freestanding anatase-phase (I41/amd) TiO₂ nanosheet with (112) faces and 6 cation layers, 1 × (2 N replacing 3 O) per surface in a 29 Å² cell / r2SCAN+rVV10 (remark: not checked against measurements) / surface stress along the cell's 5.34 Å edge (positive if tensile): 3.91 N/m / surface stress perpendicular to the cell's 5.34 Å edge (positive if tensile): 7.85 N/m / magnitude of the shear surface stress along the cell's 5.34 Å edge: 0.01 N/m